Calculated properties

[r2SCAN] orthorhombic As₂AuNd (Pnma): occupied As 4p band centre relative to EF = -3.04 eV
[r2SCAN+rVV10] rhombohedral P₂SbSn₄ (R3̄m): occupied Sb 5p band centre relative to EF = -3.03 eV, electron occupation of the 3p subshell per phosphorus atom = 3.7, occupied P 3p band centre relative to EF = -3.51 eV
[r2SCAN+rVV10] monoclinic Ag₂Cl₈IrPb (P2/m): occupied Ir 5d band centre relative to EF = -2.88 eV, electron occupation of the 3p subshell per chlorine atom = 5.4, occupied Cl 3p band centre relative to EF = -3.09 eV
[r2SCAN+rVV10] orthorhombic La₄SbSe₂Te (Imma): occupied Se 4p band centre relative to EF = -4.46 eV
[r2SCAN+rVV10] cubic BiNp (Fm3̄m): occupied Bi 6p band centre relative to EF = -2.27 eV
[r2SCAN+rVV10] SrCa2PuTe4 (P2/m): occupied Te 5p band centre relative to EF = -3.60 eV
[r2SCAN+rVV10] rhombohedral CrSe₆Sn₃ (R3): occupied Se 4p band centre relative to EF = -3.10 eV
[r2SCAN] tetragonal As₃Hf₂Si (P4̄m2): occupied As 4p band centre relative to EF = -3.37 eV
[r2SCAN+rVV10] Sn2SbSe3 (Immm): occupied Sb 5p band centre relative to EF = -4.00 eV, electron occupation of the 4p subshell per selenium atom = 4.4, occupied Se 4p band centre relative to EF = -4.06 eV
[r2SCAN+rVV10] rhombohedral AgSb₆Te₁₀ (R3̄m): occupied Te 5s band centre relative to EF = -11.21 eV, electron occupation of the 5p subshell per tellurium atom = 4.3, occupied Te 5p band centre relative to EF = -2.74 eV
[r2SCAN] tetragonal Cu₂La₃S₆ (I4/mmm): occupied S 3p band centre relative to EF = -3.59 eV
[r2SCAN+U+rVV10] trigonal Cl₉Cr₂InK₃ (P3̄m1): occupied Cr 3d band centre relative to EF = -2.48 eV, electron occupation of the 3p subshell per chlorine atom = 5.6, occupied Cl 3p band centre relative to EF = -4.58 eV
[r2SCAN] monoclinic NpPS (Cm): occupied S 3p band centre relative to EF = -3.57 eV
[r2SCAN] In₂Ni₃S₂ shandite: occupied S 3p band centre relative to EF = -4.81 eV
[r2SCAN+rVV10] tetragonal Bi₂LaNi (P4/nmm): occupied Bi 6s band centre relative to EF = -11.01 eV, electron occupation of the 6p subshell per bismuth atom = 3.4, occupied Bi 6p band centre relative to EF = -2.74 eV
[r2SCAN+rVV10] monoclinic Sb₅SnY₆ (C2/m): occupied Sb 5s band centre relative to EF = -8.80 eV, electron occupation of the 5p subshell per antimony atom = 3.9, occupied Sb 5p band centre relative to EF = -1.94 eV